First-principles data

| Formula | System | Functional | Restoring force on the WF2 group at t = 184.49 fs [eV/Å] | Restoring force on the WF2 group at t = 236.79 fs [eV/Å] | Restoring force on the WF2 group at t = 302.17 fs [eV/Å] |
|---|---|---|---|---|---|
| initially bare W(110), then modified (added F: 7.1 per nm²) | recoil ejection of WF2 from the surface, kick along the outward normal to the group WF2 as a whole with ligands that it shared with its neighbours, which has 10 W-W and 3 F-W bonds to the surface and whose W lies 1.55 Å below the highest atom, 0.85 nm² cell at 0 K, one trajectory after a recoil of 12.25 eV | r2SCAN molecular dynamics | 1.81 | 0.43 | 0.09 |